[rev-vdW-DF2//r²SCAN+rVV10] bare W(110) surface, bis(cyclopentadienyl)dimethylhafnium adsorbed on a full inhibitor layer of 3-hexyne (bound by hexyne → C6H9* + ½ H2; 3.4 per nm²), less one molecule per cell,, simulation cell cross-section 1.48 nm² (remark: not checked against measurements): E_ads of the molecule (negative = bound) = -0.67 eV
[r²SCAN+rVV10] bare Ru(0001) surface, triethylaluminium adsorbed on a full inhibitor layer of (dimethylamino)trimethylsilane (bound by SiMe3(NMe2) → SiC5H14N* + ½ H2; 1.9 per nm²), less one molecule per cell,, simulation cell cross-section 1.57 nm² (remark: not checked against measurements): E_ads of the molecule (negative = bound) = -2.51 eV
[ωB97M-V//r²SCAN+rVV10] β-Si3N4(0001) with 6.0 OH and 6.0 NH per nm², butanethiol adsorbed, 1.50 nm² cell (remark: not checked against measurements; the slab has a lower form): E_ads of the molecule (negative = bound) = -0.65 eV
[r²SCAN+rVV10] bare Cu(111) surface, bis(ethylcyclopentadienyl)ruthenium adsorbed on a full inhibitor layer of aniline (bound by aniline → C6H6N* + ½ H2; 5.4 per nm²), simulation cell cross-section 1.48 nm² (remark: not checked against measurements): E_ads of the molecule (negative = bound) = -0.47 eV
[HSE06-D3(BJ)//r²SCAN+rVV10] amorphous Al₂O₃ film surface with an areal OH density of 7.2/nm², MoOF4 adsorbed on a full inhibitor layer of acetic acid (bound by AcOH + OH* → C2H3O2* + H2O; 5.4 per nm²), less one molecule per cell,, simulation cell cross-section 1.11 nm² (remark: not checked against measurements; a better pose may have been missed; includes a rearrangement of the surface; one patch of a glass that a learned potential made; the reference layer relaxed to a lower form; the slab has a lower form): E_ads of the molecule (negative = bound) = -1.04 eV
[rev-vdW-DF2//r²SCAN+rVV10] clean TiN(100), bis(cyclopentadienyl)ruthenium adsorbed on a full inhibitor layer of acetic acid (bound by AcOH → C2H3O2* + ½ H2; 5.6 per nm²), less one molecule per cell,, simulation cell cross-section 1.78 nm² (remark: not checked against measurements): E_ads of the molecule (negative = bound) = -0.92 eV
[optB88-vdW//r²SCAN+rVV10] methylated amorphous SiO2 (a model of SiOCH), with 2.8 Si-CH3 and 1.4 OH per nm², bis(ethylbenzene)molybdenum adsorbed, 1.45 nm² cell (remark: not checked against measurements; one patch of a glass that a learned potential made; the slab may have a lower form): E_ads of the molecule (negative = bound) = -1.10 eV
[rev-vdW-DF2//r²SCAN+rVV10] bare Mo(110), bis(tert-butylimido)bis(dimethylamido)molybdenum adsorbed on a full inhibitor layer of aniline (bound by aniline → C6H6N* + ½ H2; 2.6 per nm²), 1.54 nm² cell (remark: not checked against measurements): E_ads of the molecule (negative = bound) = -0.76 eV